Simulation summary

ordered Rb<sub>0.5</sub>Na<sub>0.5</sub>SbO<sub>3</sub> (space group C2/m, monoclinic)
functional: r2SCAN+rVV10
enthalpy of formation: -1.8 eV per atom